- Sc3GaO6 (scandium gallium oxide) [R3]: DFT-PBEsol formation energy -3.19 eV/atom